## (11-20) BaSrPdAl surface (space group R3m), 6.6 Å slab
HSE03 results
work function Φ: 2.61 eV